| Compound | Space group | Case | Method | Remark | Result |
|---|---|---|---|---|---|
| 4H-SiC | P63mc | N on C's site next to a vacancy of C, on the hexagonal site of C and the quasi-cubic site of C, net spin 0 μB at charge +1 and 1 μB at charge 0, in a metastable form at charge 0 | HISS | such values missed their lab check | E_em for electron capture at q = +1 (vertical, if radiative) 0.45 eV; E_opt (vertical), electron photoionization to the conduction band from charge 0 1.90 eV; vertical emission energy for radiative capture of a hole by the defect in charge state 0 1.78 eV; vertical optical ionization energy, hole to the valence band, initial charge state +1 3.23 eV |
| beta-Ga2O3 | C2/m | Mo on Ga's site, on the Ga site with 4 O neighbours at a mean 1.84 Å, net spin 0 μB at charge +3 and 1 μB at charge +2, in a metastable form at charge +2 | HSE06 hybrid DFT | the host also self-traps holes; such energies were too low in their lab check | vertical emission energy for radiative capture of a hole by the defect in charge state +2 0.49 eV; vertical optical ionization energy, hole to the valence band, initial charge state +3 3.00 eV |